First-principles data

PBE+D3(BJ) run on GaSeTeTl (P6₃mc, no. 186), freestanding sheet, 2 layers thick finished: WF = 4.77 eV
PBEsol run on (0 1 0)-oriented C₃Ta₂V surface (Immm, no. 71), 4.4 Å thick finished: WF = 3.59 eV
r2SCAN+rVV10 run on CrTaTe4 (Pmn21), sheet, 1 layer finished: WF = 4.71 eV
LDA run on (1 0 0)-oriented Al₂Ga surface (C2/m, no. 12), 7.0 Å thick finished: WF = 3.99 eV